Calculations on tetragonal Nb2PtNi (space group I4/mmm) with PET-OMat-S (machine-learned potential) yield a mean atomic volume of 15.5 A^3/atom.
Calculations on cubic Hf3MoC4 (space group Pm-3m) with DFT-r2SCAN yield a mean atomic volume of 11.8 A^3/atom.